First-principles data

With r2SCAN+rVV10, from the optical spectrum, we obtain for Zn2Te (Fm-3m) a plasma frequency ωp of the free electrons of 5.08 eV.
Calculations on BaSrAs2 (P63/mmc) with DFT-r2SCAN yield a clamped-ion permittivity ε∞ computed with the r2SCAN functional of 8.60.
Calculations on NaMgSb (P4/nmm) with DFT-r2SCAN yield a formation energy per atom of -0.66 eV/atom.
Calculations on KTe2O6 (C2/m) with G₀W₀@r2SCAN (with r2SCAN's spin-orbit coupling added) yield a calculated lowest direct energy gap at the G0W0 level including spin–orbit interaction of 3.29 eV and a calculated G0W0+SOC direct–fundamental gap difference of 0.23 eV.
With r2SCAN+rVV10, we obtain for PbS (Cmcm) a magnetic moment per atom of 0.00 μ_B/atom.
With DFT-r2SCAN, we obtain for Cs2HgI4 (I4/mmm) a magnetic moment per atom of 0.00 μ_B/atom.
With r2SCAN+D4, we obtain for Li5CuI3Br3 (Cm) a magnetic moment per atom of 0.00 μ_B/atom.
Calculations on Cs2KIrBr6 (Fm-3m) with DFT-r2SCAN yield a density of 4.60 g/cc, a formation energy ΔEcp relative to the most competing phases of 19 meV/atom and an E_coh of 3.12 eV/atom.
With Boltzmann equation in PET-MAD, on a structure that the potential relaxed and DFT didn't, we obtain for K2WO4 (Fd-3m) (temperature: 300) a MLIP-BTE fraction of phonon thermal conductivity arising from intermode tunneling at 300 K of 17 %, a τ_4ph⁻¹/τ_tot⁻¹ for heat-carrying phonons at T = 300 K (machine-learned potential, Boltzmann equation) of 14 % and a MLIP-BTE mean free path Λ50 at 50% thermal conductivity accumulation at 300 K of 9.1 nm.
Calculations on MgAs2O6 (P-31m) (temperature: 300) with DFT-r2SCAN yield a LTC in the direction of easiest heat flow at 300 K from the phonon Boltzmann equation at the r2SCAN level of 24.64 W/(m K), a lattice contribution to the thermal conductivity at 300 K (directional average, single isotope per element, r2SCAN + BTE) of 19.70 W/(m K), a four-phonon (4ph) share of scattering among the phonons responsible for heat transport at 300 K from the Peierls–Boltzmann equation in r2SCAN of 4 % and a phonon MFP at 50% of cumulative κL at 300 K from the Boltzmann transport equation with r2SCAN of 45.3 nm.
With r2SCAN+rVV10, we obtain for Li4InI5 (I4/m) a me* of 0.37 m_e.
Calculations on Hf3InN (Cmcm) with r2SCAN+rVV10 yield a calculated band-gap energy of 0.00 eV.